Computed values

| crystal | symmetry | theory | result | lab value |
|---|---|---|---|---|
| ReNbB | Cmcm | DFT (r2SCAN) | density ρ 12.87 g/cm3; energy above the convex hull of competing phases 84 meV/atom; cohesive energy (E<sub>coh</sub>) 7.25 eV per atom; electronic DOS g(E<sub>F</sub>) 0.56 per eV per atom | - |
| Ga<sub>3</sub>Rb | I-4m2 | DFT-PBE | density ρ 4.70 g/cm3; energy above the convex hull of competing phases -36 meV/atom; cohesive energy (E<sub>coh</sub>) 2.32 eV per atom | - |
| InNaCs<sub>2</sub>F<sub>6</sub> double perovskite | - | DFT-PBE | density ρ 4.60 g/cm3; energy above the convex hull of competing phases -42 meV/atom; cohesive energy (E<sub>coh</sub>) 3.92 eV per atom | density 4.87 g/cm³ (K2NaCrF6 type, X-ray density) |
| Ti<sub>9</sub>O | Cm | DFT-PBE | density ρ 4.64 g/cm3; cohesive energy (E<sub>coh</sub>) 5.61 eV per atom; electronic DOS g(E<sub>F</sub>) 0.96 per eV per atom | - |